DFT results

With HSE06 hybrid DFT, we obtain for the point defect N_B in c-boron nitride (charge -1, spin 1/2, about Cs symmetry, nucleus: B with 4 N at 1.48 to 1.58 Å, 1.48 Å from the atom with the most spin, mean of 2 alike) (remark: in a test radical the isotropic part was over 25% off the all-electron value) an A(¹¹B) principal value (smallest in magnitude) of -9.41 MHz, a principal ¹¹B hyperfine coupling constant with the second-largest absolute value of -14.7 MHz, a ¹¹B hyperfine tensor eigenvalue of largest magnitude of -16.8 MHz and a core-polarization contribution to the ¹¹B isotropic hyperfine coupling constant of 1.12 MHz.